Compound	Symmetry	System	Method	Lowest Γ-point phonon frequency excluding acoustic modes (imaginary reported as negative) [1/cm]
HgZnSeTe	R3m	uniaxially strained by -1% along [0001]	PBE	30.24
LiCrRu2	Fm-3m	-	PBE	101.1